## HgZn₃TeSe₃ (No. 8)
Stillinger-Weber (force field) results
speed of sound (shear waves, polycrystal): 2.102 km/s
Debye temperature from elastic constants: 238.2 K

## ordered Al₀.₇₅Ga₀.₂₅As (No. 215)
GFN1-xTB (tight binding) results
speed of sound (shear waves, polycrystal): 2.591 km/s
Debye temperature from elastic constants: 306.9 K